DFT results

* AlSnSe₃ (P-31m): PBEsol+D3(BJ) calculated band gap 0.20 eV
* ScTa₂Zn₆ (P6/mmm): DFT (LDA) near-Fermi-level density of states (DOS, window half-width ≈ 0.2 eV) 0.607 states/eV per atom
* SrCuGe₂ (R-3m): DFT-PBEsol (remark: without LO-TO splitting) highest-frequency Γ mode without LO–TO splitting 210 1/cm
* Lu₂B (Fm-3m): DFT-PBEsol (remark: without LO-TO splitting) highest-frequency Γ mode without LO–TO splitting 368 1/cm
* Pb3CdSSe3 (Imm2), +1% biaxial strain in the (001) plane: rVV10 lowest zone-centre optic mode frequency (negative when imaginary) 18.74 1/cm
* H2InBr5 (P1): r2SCAN+rVV10 (remark: doubtful: it includes the strain energy of another functional's geometry) ΔE_f -0.76 eV/atom
* GaAlAsSb (Pmm2), at 1.5 GPa: DFT-PBEsol calculated band gap 0.15 eV
* Re2MoS5Se (Cm): DFT-r2SCAN calculated band gap 0.31 eV
* TaNb2Au6Ga3 (Cmmm): HSE03 calculated band gap 0.00 eV
* Nb₂RuNi (P4/mmm): DFT-PBEsol lowest zone-centre optic mode frequency (negative when imaginary) 129.7 1/cm
* Sc₂CuGa₃ (P3m1): DFT-r2SCAN mean atomic volume 17.2 Å3/atom
* Sc₂TeS (P6₃/mmc): OFR2 mean atomic volume 20.5 Å3/atom
* LaPt4Zn (Cmmm): DFT (LDA) near-Fermi-level density of states (DOS, window half-width ≈ 0.2 eV) 0.410 states/eV per atom
* Y₅Ga (P4/mmm): DFT-r2SCAN near-Fermi-level density of states (DOS, window half-width ≈ 0.2 eV) 1.244 states/eV per atom, free-carrier plasma energy averaged over all directions 2.844 eV, in-plane Drude plasma frequency 2.997 eV, ρ × λ (directional average) 16.74 10⁻¹⁶ Ω m², ab-plane ρ × λ 15.55 10⁻¹⁶ Ω m², ρ_0λ along c 19.75 10⁻¹⁶ Ω m²
* Cd₃GeI₈ (R-3m): r2SCAN+rVV10 calculated direct band gap 2.585 eV
* Sc₄CuAgGa₆ (Fmm2): AM05 (remark: doubtful: it includes the strain energy of another functional's geometry) ΔE_mix vs. Pmm2 Sc₂CuGa₃ and Pmm2 Sc₂AgGa₃ 3.468 meV atom⁻¹